CCo$_3$GeSc in P6/mmm | DFT (r2SCAN) | electron occupation of the 4p subshell per germanium atom: 3.1 | centroid of the occupied Ge 4p PDOS (E$_F$ = 0): -4.62 eV | electron occupation of the 2p subshell per carbon atom: 3.4 | centroid of the occupied C 2p PDOS (E$_F$ = 0): -5.94 eV
ordered AuIn$_{0.5}$Al$_{0.5}$ in P2$_1$/m | DFT (r2SCAN) | electron occupation of the 5d subshell per gold atom: 9.6 | centroid of the occupied Au 5d PDOS (E$_F$ = 0): -5.34 eV | electron occupation of the 5s subshell per indium atom: 1.3 | centroid of the occupied In 5s PDOS (E$_F$ = 0): -5.22 eV | electron occupation of the 5p subshell per indium atom: 2.0 | centroid of the occupied In 5p PDOS (E$_F$ = 0): -3.89 eV
Br$_6$I$_2$MgTl$_6$ in Fm-3m | r2SCAN+rVV10 | electron occupation of the 6s subshell per thallium atom: 2.0 | occupied Tl 6s band center relative to the valence band maximum: -3.98 eV | electron occupation of the 6p subshell per thallium atom: 0.8 | electron occupation of the 5p subshell per iodine atom: 5.2 | occupied I 5p band center relative to the valence band maximum: -1.92 eV | electron occupation of the 4p subshell per bromine atom: 5.5
Mo$_4$Zn$_5$ in I4/mmm | DFT (r2SCAN) | electron occupation of the 4d subshell per molybdenum atom: 5.6 | centroid of the occupied Mo 4d PDOS (E$_F$ = 0): -2.65 eV | electron occupation of the 3d subshell per zinc atom: 9.9 | centroid of the occupied Zn 3d PDOS (E$_F$ = 0): -7.68 eV
Sr2PtAu3 in Pmm2 | DFT (r2SCAN) | electron occupation of the 5d subshell per platinum atom: 9.4 | centroid of the occupied Pt 5d PDOS (E$_F$ = 0): -2.35 eV | electron occupation of the 5d subshell per gold atom: 9.8 | centroid of the occupied Au 5d PDOS (E$_F$ = 0): -4.41 eV
Cl$_6$Rb$_2$TlV in P2$_1$/m | r2SCAN+U+rVV10 | electron occupation of the 4p subshell per rubidium atom: 6.0 | occupied Rb 4p band center relative to the valence band maximum: -9.51 eV | electron occupation of the 6s subshell per thallium atom: 1.9 | occupied Tl 6s band center relative to the valence band maximum: -3.41 eV | electron occupation of the 6p subshell per thallium atom: 0.8 | electron occupation of the 3d subshell per vanadium atom: 3.4
Mg$_4$Zn$_3$ in R-3 | DFT (r2SCAN) | electron occupation of the 3d subshell per zinc atom: 10 | centroid of the occupied Zn 3d PDOS (E$_F$ = 0): -7.66 eV
BaNbO$_8$P$_2$ in C2/m | DFT (r2SCAN) | electron occupation of the 2p subshell per oxygen atom: 5.0 | occupied O 2p band center relative to the valence band maximum: -5.68 eV
Ba$_3$Pd$_2$Zn$_3$ in Cmcm | DFT (r2SCAN) | electron occupation of the 5p subshell per barium atom: 6.0 | centroid of the occupied Ba 5p PDOS (E$_F$ = 0): -14.15 eV | electron occupation of the 4d subshell per palladium atom: 9.7 | centroid of the occupied Pd 4d PDOS (E$_F$ = 0): -2.96 eV | electron occupation of the 3d subshell per zinc atom: 10 | centroid of the occupied Zn 3d PDOS (E$_F$ = 0): -7.36 eV
CuMnSeS in R3m | DFT (r2SCAN) | electron occupation of the 3p subshell per sulfur atom: 5.0 | centroid of the occupied S 3p PDOS (E$_F$ = 0): -3.47 eV
Ni$_{15}$TiZn$_4$ in P4/mmm | DFT (r2SCAN) | electron occupation of the 3d subshell per titanium atom: 3.0 | centroid of the occupied Ti 3d PDOS (E$_F$ = 0): -2.71 eV | electron occupation of the 3d subshell per nickel atom: 8.9 | centroid of the occupied Ni 3d PDOS (E$_F$ = 0): -1.93 eV | electron occupation of the 3d subshell per zinc atom: 10 | centroid of the occupied Zn 3d PDOS (E$_F$ = 0): -7.25 eV
Ga$_2$YZn$_6$ in P4/mmm | DFT (r2SCAN) | electron occupation of the 4p subshell per gallium atom: 3.0 | centroid of the occupied Ga 4p PDOS (E$_F$ = 0): -3.47 eV